{"compound": "ordered Mg1.5Cd0.5SnO4", "space_group": "C2/m, No. 12", "system": "aluminum replacing tin (Al(Sn)), sublattice concentration 1/4", "method": "r2SCAN meta-GGA", "unit-cell edge length a [angstrom]": 10.58, "unit-cell parameter b [angstrom]": 6.156, "c-axis lattice parameter [angstrom]": 6.091, "average distance from the dopant site to its 6 nearest neighbors [angstrom]": 1.970, "volume change per atom [%]": -3.467}
{"compound": "B4P2AsSb", "space_group": "R3m", "system": "(11-20) surface, 5.1 Å film", "method": "DFT-LDA", "remark": "doubtful: it includes the strain energy of another functional's geometry", "surface energy γ [J/m^2]": 1.69}
{"compound": "Ru9Ir", "space_group": "P-6m2, No. 187", "method": "r2SCAN meta-GGA", "remark": "doubtful: the average over energy may be far from the value at the Fermi level itself, and can even change the other way", "density of states within about 0.4 eV of the Fermi energy [states/eV per atom]": 0.798}
{"compound": "BaMoWO6", "space_group": "P312, No. 149", "method": "HSEsol", "theoretical E_g [eV]": 0.00}
{"compound": "Ba2Au5As3", "space_group": "P-4m2, No. 115", "system": "neutral interstitial krypton (Kr(i)), 30-atom host supercell", "method": "r2SCAN meta-GGA", "density of states within about 0.4 eV of the Fermi energy [states/eV per atom]": 0.273}
{"compound": "Y8PtGe3Te4", "space_group": "R-3m, No. 166", "system": "neutral tellurium-site vacancy (V(Te)) (site 2 of 2), 32-atom host supercell", "method": "GGA-PBEsol", "density of states within about 0.4 eV of the Fermi energy [states/eV per atom]": 0.501}
{"compound": "LaY3Bi2AsTe", "space_group": "C2/m, No. 12", "method": "HSEsol", "density of states within about 0.4 eV of the Fermi energy [states/eV per atom]": 0.278}
{"compound": "ordered BeGe0.5Si0.5AsP", "space_group": "P1, No. 1", "method": "OFR2", "mean atomic volume [Å3/atom]": 18.1}
{"compound": "Ti4CrAlC2", "space_group": "P-6m2, No. 187", "method": "GGA-PBEsol", "formation enthalpy [eV per atom]": -0.51}
{"compound": "K2PbSn2Se4(010) surface", "space_group": "C2/m, No. 12", "system": "film thickness 4.2 Å", "method": "HSE06 hybrid DFT", "theoretical E_g [eV]": 1.70}
{"compound": "Ta2W2MoS10", "system": "neutral Ta-on-W antisite (site 1 of 2) in a sheet, 30-atom cell", "method": "r2SCAN meta-GGA", "electron work function [eV]": 5.88}
{"compound": "Zn2In3", "system": "(100) film, about 11 Å thick, with Al for the outermost In", "method": "HSE06 hybrid DFT", "theoretical E_g [eV]": 0.00}
{"compound": "HfTi2C2N", "space_group": "I4mm, No. 107", "system": "neutral carbon-site vacancy (V(C)) (next to 4 Hf and 2 Ti), 30-atom supercell, elemental reference states", "method": "r2SCAN meta-GGA", "E_f [eV]": 1.06}
{"compound": "Ti3Sb(111) surface", "space_group": "Pm-3m, No. 221", "system": "film thickness 9.5 Å", "method": "rMS-RPBEl", "density of states within about 0.2 eV of the Fermi energy [states/eV per atom]": 1.190}
{"compound": "SrAuZn11", "space_group": "P-1", "system": "neutral Zn vacancy (next to 10 Zn), 26-atom cell, from the pure elements", "method": "r2SCAN meta-GGA", "E_f [eV]": 0.76}
{"compound": "Sr2In2O5(100) surface", "space_group": "C2/m, No. 12", "system": "film thickness 9.6 Å", "method": "HSE06 hybrid DFT", "theoretical E_g [eV]": 2.57}
{"compound": "Pt5S3Se6Te", "space_group": "P3m1", "system": "neutral Se vacancy (site 5 of 6), 45-atom cell", "method": "rVV10", "density of states within about 0.4 eV of the Fermi energy [states/eV per atom]": 0.337}
{"compound": "PdZnF6", "space_group": "R-3", "system": "(11-20) surface, 12.5 Å film", "method": "r2SCAN+D3(BJ)", "CBM depth below vacuum [eV]": 7.78}
{"compound": "YNpSb2", "space_group": "P4/mmm", "system": "La substituting for Np, 1 in 8", "method": "GGA-PBEsol", "unit-cell edge length a [angstrom]": 4.343, "c-axis lattice parameter [angstrom]": 6.124, "average distance from the dopant site to its 6 nearest neighbors [angstrom]": 3.133, "volume change per atom [%]": 1.195}
{"compound": "ZnIr2Pd5", "space_group": "Imma, No. 74", "method": "GGA-PBEsol", "mean atomic volume [Å3/atom]": 14.2}
{"compound": "LaRh2CoB", "space_group": "P4/mmm, No. 123", "system": "neutral rhodium-site vacancy (V(Rh)), 30-atom host supercell", "method": "HSE06 hybrid DFT", "density of states within about 0.4 eV of the Fermi energy [states/eV per atom]": 0.298, "spin polarization ratio near the Fermi energy [%]": -16.74, "cell spin magnetic moment [μ_B]": 8.477, "largest single-site spin moment (m_max) [μ_B]": 1.742}
{"compound": "Na2AgPO4", "space_group": "I-42m", "system": "neutral P vacancy, 32-atom cell", "method": "vdW-DF-cx", "cell spin magnetic moment [μ_B]": 1, "largest single-site spin moment (m_max) [μ_B]": 0.263}
{"compound": "Ag2CoAlF7", "space_group": "Imma, No. 74", "system": "neutral fluorine-site vacancy (V(F)) (next to 1 Al), 44-atom host supercell", "method": "r2SCAN meta-GGA", "mean outward relaxation of the nearest neighbours around the defect [angstrom]": 0.161, "maximum host-atom displacement Δr_max [angstrom]": 0.776}
{"compound": "HgGeS(11-20) surface", "space_group": "P3m1, No. 156", "system": "film thickness 10.7 Å", "method": "GGA-PBEsol", "surface energy γ [J/m^2]": 0.24}
{"compound": "TaNbVWTe8", "space_group": "Cm, No. 8", "method": "r2SCAN meta-GGA", "remark": "doubtful: it includes the strain energy of another functional's geometry", "formation enthalpy [eV per atom]": -0.35}
{"compound": "SrAgBiSe3", "space_group": "P21/m", "system": "(010) surface, 6.3 Å film", "method": "DFT-LDA", "E_vac − E_VBM [eV]": 5.00}
{"compound": "Cu2SiTe3(010) surface", "space_group": "Cc, No. 9", "system": "film thickness 18.7 Å", "method": "HSE06 hybrid DFT", "theoretical E_g [eV]": 0.35}
{"compound": "ordered Mg0.375Zn0.625S0.625Te0.375", "space_group": "P3m1, No. 156", "method": "WC", "theoretical largest gap near E_F [eV]": 0.515, "theoretical gap between the highest occupied and lowest unoccupied levels [eV]": 0.515}
{"compound": "Ru2PtNiAl4", "space_group": "R-3m", "system": "(11-20) surface, 10.5 Å film", "method": "GGA-PBEsol", "electron work function [eV]": 4.94}
{"compound": "Pb7S6Te", "space_group": "R-3m, No. 166", "system": "selenium replacing tellurium (Se(Te)), sublattice concentration 1/4", "method": "HSEsol", "theoretical largest gap near E_F [eV]": 0.683, "theoretical gap between the highest occupied and lowest unoccupied levels [eV]": 0.683}
{"compound": "Ru2GeSn", "space_group": "P4/mmm", "method": "HSE06 hybrid DFT", "density of states within about 0.4 eV of the Fermi energy [states/eV per atom]": 0.171}
{"compound": "Mn2Rh3Sb", "space_group": "P-3m1, No. 164", "method": "HSEsol", "magnetic moment [μB per atom]": 1.68}